DFT results

activated complex in the gas-phase addition reaction between MoOCl₄ and H₂S that gives Mo(OH)(SH)Cl₄, singlet-state reaction by ωB97X-D3(BJ) → r(H–S) for the bond being broken 1.76 angstrom, bond order (Mayer) of the H–S bond undergoing cleavage 0.40, length of the forming Mo–S bond 2.58 angstrom, BO_Mayer(Mo–S) of the forming bond 0.86, length of the forming H–O bond 1.12 angstrom, BO_Mayer(H–O) of the forming bond 0.55